PBEsol gives Hf2Nb3C2N3 (space group C2/m) (+4.5% shear strain between [010] and [100]) a mean distance to the nearest neighbour of 2.165 Å, a shortest distance from Hf to its first shell of neighbours of 2.181 Å and a longest distance from Hf to its first shell of neighbours of 2.301 Å. PBEsol gives RuCuAl4 (space group P4/mmm) (+0.75% biaxial strain in the (110) plane) a density of states within about 0.2 eV of the Fermi level of 0.351 states/eV per atom, an energy relative to the unstrained cell of 1.084 meV/atom and a mean in-plane stress, positive in tension of 1.509 GPa. PBEsol gives MnPb (space group P213) a density of 11.14 g/cm³, a mean distance to the nearest neighbour of 2.813 Å, a lattice constant a of 5.387 Å and a mean distance from the Pb site to its 13 nearest neighbours of 3.096 Å. PBE+D3(BJ) gives SrBiCuO3 (space group Cmcm) a volume of 15.1 Å³/atom. PBE gives VWO5 (space group I4mm) (on the lattice of HfWO5) a mean distance to the nearest neighbour of 1.917 Å and a mean distance from the V site to its 5 nearest neighbours of 1.960 Å. RPBE predicts that SnCSi6 (space group P-42m) has a volume of 19.3 Å³/atom. rSCAN gives SbTiO3 (space group P4mm) a magnetic moment of 0.18 μB/atom. PET-OMat-S (machine-learned potential) predicts that TiHf2NbO8 (space group Pmmm) (remark: without LO-TO splitting) has a highest zone-center phonon of 765 cm-1.